[optB86b-vdW] ScIrZn2 [I4/mmm, no. 139] (remark: doubtful: it includes the strain energy of another functional's geometry): E_form = -0.56 eV/atom
[hybrid DFT (HSE06)] ScPt2Ag [P4/mmm]: E_form = -0.87 eV/atom
[DFT (r2SCAN)] Sr2Lu2Cu2SeS5 [Cm, no. 8]: E_form = -1.92 eV/atom
[DFT (PBEsol)] ZrCu4ZnAl2 [P4/mmm, no. 123]: E_form = -0.23 eV/atom